First-principles data

1. reaction SiH2Cl2* → SiH2Cl* + Cl* on Si-terminated IrSi(011) (axes b < a < c) precovered with 2.5 CH2CHCH2 per nm², 1.57 nm² cell: r2SCAN+rVV10//rev-vdW-DF2 (remark: the same calculation in rev-vdW-DF2 missed its lab check on clean surfaces' barriers; DFT didn't follow the whole path) activation barrier from the adsorbed reactant 0.38 eV, reverse activation barrier from the separately adsorbed products 2.04 eV, energy of the transition state relative to the gas-phase reactant -0.01 eV
2. the reaction Cu(P(CH3)3)(Cp)* → Cu(P(CH3)3)* + (Cp)* on Al/Cu-terminated θ-CuAl2(101): rev-vdW-DF2 (remark: this method missed its lab check; a bond is so stretched that an adsorbate may be little more than its pieces; the saddle has no imaginary mode on a rigid slab) activation barrier from the adsorbed reactant 0.06 eV
3. (CH3)2NNH2(a) → N(CH3)2(a) + NH2(a) on chlorine-precovered rhodium (111) at 6.0 Cl nm⁻², 1.01 nm² cell: RPBE//rev-vdW-DF2 (remark: the layer rearranges into a higher form than its reference, and a lower one may exist) activation barrier from the adsorbed reactant 0.80 eV, energy of the transition state less that on the clean surface, both relative to the gas 0.82 eV
4. elementary step CHCHCHCHC* + * → CHCHCH* + CHC* on Si-terminated Mo5Si3(110): rev-vdW-DF2 (remark: this method missed its lab check) activation barrier from the adsorbed reactant 1.31 eV
5. Al–acac bond scission in Al(acac)(CH3)2* yielding Al(CH3)2* + acac* on Mo(111), acac: acetylacetonate: r2SCAN+rVV10//rev-vdW-DF2 (remark: the same calculation in rev-vdW-DF2 missed its lab check) activation barrier from the adsorbed reactant 0.63 eV
6. BH2N(C(CH3)(NCH(CH3)2))(CH(CH3)2)* → BHN(C(CH3)(NCH(CH3)2))(CH(CH3)2)* + H* on Cu(111): r2SCAN+rVV10//rev-vdW-DF2 (remark: the same calculation in rev-vdW-DF2 missed its lab check; a lower, chelated state may have been missed) activation barrier from the adsorbed reactant 0.60 eV
7. reaction HfCpCl* → HfCl* + (Cp)* on Hf/N-terminated HfN(100): r2SCAN+rVV10//rev-vdW-DF2 (remark: the same calculation in rev-vdW-DF2 missed its lab check; only an estimate, as no saddle converged) activation barrier from the adsorbed reactant 1.92 eV
8. the reaction Al(C2H5)3Cl* → Al(C2H5)2Cl* + C2H5* on Al-terminated Ni2Al3(10-11): r2SCAN+rVV10//rev-vdW-DF2 (remark: the same calculation in rev-vdW-DF2 missed its lab check) activation barrier from the adsorbed reactant 0.49 eV